crystal & case & theory & remark & stable charge state q for E$_{F}$ anywhere in the GaAs band gap [e] \\
\hline
a regular As-As bond near the interface of Al2O3 on As-terminated GaAs(001) & 1.0 Å into the GaAs from interface 1, the upper As-terminated (001) face of GaAs against Al2O3 & r2SCAN & one site in one model; shallow levels aren't counted & 0.00 \\